Computed values

[r2SCAN+rVV10//rev-vdW-DF2] the reaction MoOCl4* → MoOCl3* + Cl* on Si-terminated Mo3Si(110) precovered with 5.2 I per nm², 1.35 nm² cell (remark: the same calculation in rev-vdW-DF2 missed its lab check on clean surfaces' barriers; only an estimate, as no saddle converged; it binds differently on the clean surface): energy of the transition state less that on the clean surface, both relative to the gas = 1.44 eV
[RPBE//r2SCAN+rVV10] fluorinated α-Al2O3(0001), with 10.2 F per nm², ligand transfer F* + Al(CH3)3 → CH3* + AlF(CH3)2, which hands CH3 to a top Al atom (originally bonded to 2 O and 2 F; already with 2 CH3 in place of as many F), 1.37 nm² cell (remark: r2SCAN+rVV10 missed its lab check on barriers; a lower path may exist; other bonds change too; the barrier may be largely the molecule's release from another site; the product has a lower form; the starting surface has a lower form): overall barrier (largest rise from any state to a later one, desorption included) = 3.40 eV
[r²SCAN] amorphous In-Ga-Zn-O (In:Ga:Zn = 5:1:6), In atom (with a share of the trapped electrons; neighbours O at 2.07, 2.12, 2.14 and 2.16 Å; nearest metal In at 3.02 Å; 1.91 Å from the defect) at an O vacancy (charge 0; the missing O was bonded to 2 In and 2 Zn; nearest metals In at 1.8 Å, In at 1.9 Å, Zn at 2.0 Å, Zn at 2.6 Å and Ga at 3.7 Å) (remark: not checked against measurements; a learned potential made the glass; with the core hole its sign may differ): initial-state In 1s binding-energy shift (relative to its element's mean in the defect-free film) = 0.55 eV, initial-state In 1s binding-energy shift (relative to the same atom without the defect) = 0.35 eV
[RPBE//rev-vdW-DF2] decomposition of surface-bound HCOOH to surface-bound COOH and H on Mo(321) with 7.2 coadsorbed Cl atoms per nm², cell cross-section 1.11 nm^2 (remark: the barrier may be too high, as the path starts above the reactants' lowest state; any barrier to entering the layer is left out): energy of the transition state relative to the gas-phase reactant = 0.67 eV
[r2SCAN+rVV10 + harmonic transition-state theory on rescaled rev-vdW-DF2 geometries and vibrations] out-diffusion of boron at the stepped (211) surface of rhodium, B areal density 1.4 nm⁻², from the energetically preferred site 2.15–4.3 Å below the surface to that in the top 2.15 Å (remark: not checked against measurements; the slab may have a lower magnetic state): log10 of the rate constant in s⁻¹ (200 °C) = -7.4, log10 of the rate constant in s⁻¹ (300 °C) = -3.8, log10 of the rate constant in s⁻¹ (400 °C) = -1.2
[r²SCAN] amorphous In-Zn oxide (In:Zn = 1:5), Zn atom (bonded to 5 O; to 4 O without the defect; 3.83 Å from the defect) at an O vacancy (charge +2; the missing O was bonded to 2 In and 2 Zn; nearest metals Zn at 2.3 Å, Zn at 2.4 Å, In at 2.4 Å, In at 2.7 Å and Zn at 2.9 Å) (remark: such values missed their lab check; a learned potential made the glass): quadrupole coupling C_Q of ⁶⁷Zn = 21.4 MHz, field-gradient asymmetry η = 0.55
[r2SCAN+rVV10] Si(110), with one H on each top Si atom, etch step (*Si)(*SiH)2Si• + SF4(g) → (*Si)(*SiH)2SiF + SF3(g) (the dangling bond taking F from SF4), 1.25 nm² cell (remark: not checked against measurements): adsorption energy before reaction (negative if bound) = -0.49 eV, reaction energy (from the separated reactants to the adsorbed products, before desorption) = -1.94 eV
[HSE06 on r2SCAN geometries] AlSb (F-43m) with Be on 3.12% of the Al sites (5.4×10²⁰ cm⁻³), periodic array of neutral dopants, at the undoped r2SCAN+rVV10 lattice, no spin-orbit coupling (remark: this method missed its lab check): optical effective mass (undoped host with as many holes in rigid bands) = 0.413 m_e, unscreened plasma energy (undoped host with as many holes in rigid bands) = 1.34 eV
[DD-PBE0 on HSE06 geometries] monoclinic HfO2 in P21/c, Zr–N defect pair (Zr_Hf–N_i), charge +2, spin 1/2, about C1 symmetry, nucleus: Zr with 7 O at 2.07 to 2.29 Å and 1 N at 2.40 Å, part of the defect, 2.4 Å from the atom with the most spin: quadrupole coupling eQVzz/h of ⁹¹Zr = -18.1 MHz, net spin on the atom (in its Voronoi cell) = -0.008 electrons
[rev-vdW-DF2] Co(CH3CH(CH3)NCHCNCH(CH3)CH3)(iPr-dad) adsorbed on Co/Si-terminated CoSi2(110), iPr-dad: 1,4-diisopropyl-1,4-diazabutadiene: longest Co-N bond length within the adsorbate = 1.92 Å, longest C-N bond length within the adsorbate = 1.49 Å, longest Co-C bond length within the adsorbate = 2.17 Å
[dielectric-dependent r2SCAN hybrid on r2SCAN geometries] cubic AlAs in F-43m, S_As at the As core of the 30° Shockley partial dislocation, Burgers vector 1/6⟨112⟩, line along ⟨110⟩, glide plane (111), core structure: glide set, with its core atoms paired along the line, one defect per 16.1 Å of line (remark: the same calculation in r2SCAN missed its lab check in Si; includes the potential of a charged line, which depends on the cell): binding energy to the dislocation (positive if they attract, Fermi level at mid-gap, charge -1 at the core and +1 in the bulk) = 1.18 eV
[r²SCAN] GaAs in F-43m, Cd on Ga's site at the As core of the 90° Shockley partial, Burgers vector 1/6⟨112⟩, line along ⟨110⟩, glide plane (111), core structure: glide set, with the double-period reconstruction, one defect per 16.0 Å of line: distance from Cd to its nearest atom (at the core, charge -1) = 2.60 Å, Löwdin charge of Cd (at the core, charge -1) = 1.27 e, distance of its best site from the core's centre (charge -1) = 4.4 Å, excess Voronoi volume of its best site in the clean core (charge -1) = 6.0 %
[RPBE//r2SCAN+rVV10] α-AlF3(01-12) at its fivefold site, ligand transfer F* + SiHCl(CH3)2 → H* + SiFCl(CH3)2, which hands H to a top Al atom (originally bonded to 5 F), 1.92 nm² cell (remark: not checked against measurements; includes a rearrangement after desorption): desorption energy of the gaseous product = -1.48 eV
[TASK] O at an interstitial site near the interface between the MoS2 monolayer and its amorphous SiO2 overlayer, 0.2 Å into the monolayer MoS2 from interface 1, bonded to 1 S at charge 0, bonded to 1 S at charge -2 (remark: one site in one model; shallow levels aren't counted): stable charge across the gap of monolayer MoS2 = 0.00 e
[PBEsol ΔSCF on r2SCAN+rVV10 geometries] hydroxylated wurtzite ZnO(0001), with 5.6 bridging OH per nm², surface Zn atom (bonded to 3 O, and to N of the adsorbate; 1.2 Å below the adsorbate-free surface's top heavy atom) beside intact adsorbed NH3, coverage 0.92 per nm² (remark: the slab has an unscreened polarization field; the slab's own field lowers the top's lines by roughly 0.2 eV against the substrate's; its calibration, in a metal, may not carry over; a bond of the surface opens): core-level Zn 2p3/2 binding energy (from the vacuum level of the adsorbate-free surface, calibrated to one measured line) = 1024.48 eV
[rev-vdW-DF2//r2SCAN+rVV10] clean GaN (10-10), reaction Mg(C5H5)2(g) → MgC5H5* + C5H5* (dissociative adsorption; MgC5H5 goes to the N atom and C5H5 to the Ga atom) at two top atoms that face each other across a trough (bare Ga and bare N), periodic surface cell, 1.32 nm² (remark: r2SCAN+rVV10 missed its lab check on barriers; a higher saddle may lie on the way; a lower path may exist; crowded by its periodic images; the saddle covers only a later part of the step): activation barrier (from the start of the path) = 0.40 eV, transition-state energy (relative to the separated reactants) = -2.07 eV
[PBEsol on HSE06 geometries] amorphous InGaZnO4 with an amorphous SiO2 overlayer (model #2), O vacancy with added H (charge +3; 4.6 Å into the amorphous SiO2 from the interface; nearest its centre are O at 1.0 Å, H at 1.7 Å and Si at 2.0 Å) in a stack (remark: atoms' shifts narrowly missed their lab check; one small model of the interface; includes a wider rearrangement of the stack; atoms move off their sites; the passivant doesn't stay bonded at the defect): initial-state O 1s binding-energy shift caused by the defect (one atom 3.1 Å from the defect's centre) = 2.54 eV, initial-state Si 2p binding-energy shift caused by the defect (one atom 3.1 Å from the defect's centre) = 2.50 eV, initial-state O 1s binding-energy shift caused by the defect (one atom 3.2 Å from the defect's centre) = 0.68 eV, initial-state O 1s binding-energy shift caused by the defect (one atom 3.3 Å from the defect's centre) = 1.28 eV, initial-state O 1s binding-energy shift caused by the defect (one atom 3.4 Å from the defect's centre) = 1.99 eV, initial-state O 1s binding-energy shift caused by the defect (one atom 3.5 Å from the defect's centre) = 1.16 eV
[HSE06 on r2SCAN geometries] amorphous In-Ga-Zn oxide (In:Ga:Zn = 2:1:3), O atom (bonded to 1 In and 4 Zn; 3.39 Å from the defect) at interstitial H (charge -1; as a hydroxyl; nearest metals Zn at 2.3 Å, Zn at 2.3 Å, Zn at 2.5 Å, Zn at 2.6 Å and Zn at 2.8 Å) (remark: such values missed their lab check; a learned potential made the glass; metals trap two of the electrons, and in HSE06 such forms are almost never as stable as charge +1; includes a lasting rearrangement of the glass): quadrupole coupling C_Q of ¹⁷O = 3.45 MHz
[r²SCAN] indium gallium oxide (amorphous, 1 In per 5 Ga), Ga atom (bonded to 4 O; 3.79 Å from the defect) at an O vacancy holding one H (charge -1; as H on metal; the missing O was bonded to 1 In and 2 Ga; nearest metals Ga at 1.6 Å, In at 1.7 Å, Ga at 2.2 Å, Ga at 3.3 Å and In at 3.4 Å) (remark: not checked against measurements; a learned potential made the glass; metals trap two of the electrons, and in HSE06 such forms are almost never as stable as charge +1; includes a lasting rearrangement of the glass; without the cell's charged background, about 0.2 eV higher per unit of positive charge; with the core hole its sign may differ): initial-state Ga 1s binding-energy shift (relative to its element's mean in the defect-free film) = 0.14 eV, initial-state Ga 1s binding-energy shift (relative to the same atom without the defect) = -0.21 eV
[DD-r2SCAN] zinc-blende GaSb in F-43m, Zn on Ga's site, in its lowest form at each charge (remark: not checked against measurements): relaxation volume (charge -1, Fermi level at the valence band top) = -2.7 Å³, relaxation volume (charge -1, Fermi level at the conduction band bottom) = -26.0 Å³, slope of the formation energy with tensile biaxial strain in the (001) plane (charge -1, Fermi level at the valence band top) = 11 meV/%, slope of the formation energy with tensile strain under uniaxial stress along [110] (charge -1, Fermi level at the valence band top) = 5 meV/%
[DFT-LDA] phosphorus-substituted GaN in the layered hexagonal structure held planar, with 2.08% of anion sites occupied by P, relaxed lattice, Ga48PN47 simulation cell (remark: not checked against measurements): lattice constant a = 3.289 Å, lattice constant c = 4.734 Å
[r²SCAN] amorphous In-Ga-Zn-O (In:Ga:Zn = 5:1:3), In atom (bonded to 5 O; 2.64 Å from the defect) at an O vacancy holding two H (charge +2; as one H on metal and a hydroxyl; the missing O was bonded to 2 In and 2 Zn; nearest metals In at 1.9 Å, Zn at 2.1 Å, Zn at 2.2 Å, In at 2.6 Å and Zn at 3.7 Å) (remark: such values missed their lab check, which had only other elements; a learned potential made the glass): quadrupole coupling C_Q of ¹¹⁵In = 203 MHz, field-gradient asymmetry η = 0.72
[r2SCAN+rVV10] freestanding (010)-oriented Hf0.5Zr0.5O2 thin film 6 cation layers thick, cut from the ferroelectric orthorhombic Pca2_1 phase, polar axis c, Hf and Zr in alternate planes, 2×1 cell, bare, doped with 1 Ge for Hf per 53 Å² cell, dopants in the middle layers (remark: not checked against measurements; the k-mesh can miss a band edge): ionisation energy (face with the higher vacuum level) = 8.14 eV, ionisation energy (face with the lower vacuum level) = 7.90 eV, electron affinity (face with the higher vacuum level) = 4.38 eV, electron affinity (face with the lower vacuum level) = 4.14 eV, computed band gap (counting any surface states) = 3.8 eV
[PBEsol on rescaled r2SCAN geometries (VASP)] hexagonal CdSe in P63mc, P replacing Se at the I_2 fault, (0001) plane,, defect charge of -1 (remark: not checked against measurements; uncertain by about 0.01 eV from the potential step across the fault): segregation energy (on the site nearest the fault plane, negative if bound, from the side of the polar fault on which the guest's energy is lower) = 0.013 eV, segregation energy (on the lowest site near the fault, negative if bound, from the side of the polar fault on which the guest's energy is lower) = -0.003 eV
[LAK on r2SCAN geometries] amorphous In-Ga-Zn-O (In:Ga:Zn = 1:4:1), O atom (bonded to 1 In and 2 Ga; 2.63 Å from the defect) at interstitial H (charge -1; as H on metal; nearest metals In at 1.9 Å, In at 2.1 Å, Ga at 2.8 Å, In at 3.0 Å and Ga at 3.0 Å) (remark: such values missed their lab check; a learned potential made the glass; usually not the lowest form at this charge): quadrupole coupling C_Q of ¹⁷O = 5.42 MHz
[ωB97X-D3(BJ)] the reactant complex of the gas-phase oxidative addition Rh(EtCp) + H2S → RhH(EtCp)(SH), triplet: entropy at 298 K and 1 bar relative to the separated reactants = -141.2 J/(mol K), total Hirshfeld charge on the first reactant's atoms = -0.13 e, net spin population on the first reactant's atoms = 1.92
[HISS] Ge_3≡Ge• + SH near the Al2O3/Ge(001) interface, at a depth of 0.5 Å in Ge, measured from interface 2 between its lower (001) face and Al2O3 (remark: one site in one model; the site was built around H, so may be tight; a lower structure may be missing; not checked against measurements): passivation reaction energy (negative if exothermic) exchanging atoms with orthorhombic S8 and H2 molecules (Fermi level at mid-gap of Ge) = -0.57 eV, passivation reaction energy (negative if exothermic) from H2S, releasing 1/2 H2 (Fermi level at mid-gap of Ge) = -0.07 eV
[r2SCAN+rVV10] amorphous Si2N2O with 1.7 NH2, 3.4 OH and 3.4 NH per nm², etch step (*NH)2(*O)Si(OH) + HF(g) + HF(g) → (*NH)(*O)SiF(OH) + *NH2 + HF(g) (HF breaking the Si-N back bond, with a second HF as the proton's relay), at the Si that starts bonded to O at 1.62, O at 1.66, N at 1.70 and N at 1.73 Å, whose 1.73 Å bond breaks, 1.18 nm² cell (remark: its edge-sharing tetrahedra may be unusually reactive; one patch of a glass that a learned potential made; one site of one small amorphous model; the surface is metastable, as it has a lower form): zero-point correction to the reaction energy (from the separated reactants to the separated products) = 0.13 eV
[DD-PBE0 on HSE06 geometries] zircon (ZrSiO4), F–N defect pair (F_O–N_O), charge +1, spin 1/2, about Cs symmetry, nucleus: Zr with 6 O at 2.07 to 2.25 Å, 1 N at 2.22 Å and 1 F at 2.61 Å, 2.22 Å from the atom with the most spin (remark: the isotropic part is numerically unsure by about 3 MHz; the isotropic part lacks core polarization): isotropic ⁹¹Zr hyperfine coupling a = 14.4 MHz
[r²SCAN] hexagonal VSi2 in P6222, F interstitial migration (remark: not checked against measurements; reaching this path from the most stable site may cost more): migration barrier for diffusion along [001] (without zero-point energy) = 0.55 eV, migration barrier for diffusion along [001] (with zero-point energy) = 0.52 eV
[r2SCAN+rVV10//rev-vdW-DF2] reaction Ti(N(CH3)2)4* → Ti(CH3NCH2)(N(CH3)2)3* + H* on Si-terminated C54-TiSi2(111) precovered with 8.8 Cl per nm², cell cross-section 1.82 nm^2 (remark: the same calculation in rev-vdW-DF2 missed its lab check on clean surfaces' barriers; the surface itself rearranges; an adsorbed state may be short-lived; only a state on top of the layer, and a chemisorbed one may have been missed; the layer has a lower arrangement that the search missed; the layer rearranges into a higher form than its reference, and a lower one may exist; may include a further rebuilding of the surface): activation barrier from the adsorbed reactant = 1.29 eV
[r2SCAN+rVV10//rev-vdW-DF2] dissociation of adsorbed SiH3Cl into adsorbed SiH2Cl and adsorbed H on the Si-terminated (011) surface of MnP-type RhSi (b < a < c setting) precovered with 10.1 F per nm², cell cross-section 1.58 nm^2 (remark: the same calculation in rev-vdW-DF2 missed its lab check on clean surfaces' barriers; the surface itself rearranges; the layer rearranges into a lower form than its reference; an adsorbed state may be short-lived; the layer has a lower arrangement that the search missed; the saddle has no imaginary mode on a rigid slab; counts from the reactant's rearranged layer; may include a further rebuilding of the surface; the saddle is mainly another motion than the bond's breaking): activation barrier from the adsorbed reactant = 0.05 eV